Calculated properties

GaC (C2, monoclinic)
functional: r2SCAN+rVV10
net magnetization: 0.00 μ_B/atom

Nb3W5 (P4/mmm, tetragonal), ISPIN = 1
functional: r²SCAN
calculated energy band gap: 0.00 eV